Computed values

Task: estimate the PBEsol+DMFT result for an O-on-C substitution (O_C) (site 3 of 3) in C5NTi3V3 [P4/mmm, no. 123] (1-in-20 replacement).
Answer: largest lasting moment of a d shell in the paramagnet 0.665 μB and largest instantaneous moment of a d shell 1.839 μB

Q: What does HSE12 give for Fr2Te3 [Cmc21]?
A: The mean electron mass is 0.38 m_e.

Task: estimate the r²SCAN+D3(BJ)-ATM result for the (10-10) surface of MgRh3In2 [P-3m1] (11.6 Å film).
Answer: work function 4.3 eV

Q: What does optB86b-vdW give for the (11-20) surface of AsPd2Te [P-6m2, no. 187] (film thickness 6.0 Å)?
A: The work function is 5.0 eV.

Q: What does GGA-PBEsol give for a Bi-on-Zn substitution (Bi_Zn) (site 2 of 3) in Mo2O9Zn3 [P2_1/m, no. 11] (1-in-6 replacement) (remark: doubtful: differences from other cells or methods may come from unequal k-meshes, smearings or other settings)?
A: The largest spin moment on one atom is 0.126 μB.

Task: estimate the rVV10 result for a Mg-on-In substitution (Mg_In) in GaInSe3 [P2_1/m, no. 11] (1-in-8 replacement).
Answer: calculated widest gap near the Fermi level 0.374 eV and calculated gap between filled and empty levels 0.000 eV

Q: What does OFR2 give for a neutral Ti vacancy (V_Ti) in Al9TaTi2 [Fmmm, no. 69] (36-atom simulation cell, with respect to the elemental phases) (remark: doubtful: it includes the strain energy of another functional's geometry)?
A: The defect formation energy is 2.4 eV.

Task: estimate the MACE-MPA-0 (machine-learned potential) result for CaLuO4Y [Cmc2_1, no. 36].
Answer: transverse speed of sound in a polycrystal 2.775 km/s and elastic Debye temperature 384.7 K

Q: What does r²SCAN give for S substituting for O in BiGaO3 [R-3] (1 in 24)?
A: The substitution energy is 2.2 eV.

Q: What does r²SCAN give for the (11-20) surface of AgGeSc [P-6m2, no. 187] (film thickness 4.3 Å)?
A: The mean distance to the nearest neighbour is 2.737 Å, the distance between the film's outermost nuclei is 3.035 Å and the shortest distance between two atoms is 2.711 Å.

Q: What does PET-OMat-S (machine-learned potential) give for a Nb-on-In substitution (Nb_In) in hexagonal InNi3 (1-in-6 replacement)?
A: The substitution energy is -1.0 eV.

Q: What does WC give for Pt substituting for Ni (13-fold site) in Ni6Ge2Si [P-62m] (1 in 18)?
A: The density of states within about 0.4 eV of the Fermi level is 0.360 states/eV per atom.

Task: estimate the RS-DDH result for an Ag-on-Al substitution (Ag_Al) in aluminum antimonide [F-43m, no. 216] (1-in-27 replacement).
Answer: calculated widest gap near the Fermi level 1.017 eV, net spin moment of the cell 2 μB and largest spin moment on one atom 0.201 μB
Experimentally, undoped AlSb (zincblende, F-43m) has a band gap of 1.6 eV (0 K).

Q: What does r²SCAN give for BiGaHf2Pt2 [I-42d, no. 122]?
A: The mean electron mass is 0.70 m_e.

Q: What does PET-OMat-S (machine-learned potential) give for a neutral Sb antisite on the Pd site (Sb_Pd) (site 1 of 4) in Cr2Pd9Sb [P4/mmm, no. 123] (24-atom simulation cell, with respect to the elemental phases)?
A: The defect formation energy is 2.1 eV.

Task: estimate the GGA-PBEsol result for a Bi-on-Si substitution (Bi_Si) (site 2 of 2) in Ru5Si4Ti [P4/mmm, no. 123] (1-in-16 replacement).
Answer: density of states within about 0.4 eV of the Fermi level 0.307 states/eV per atom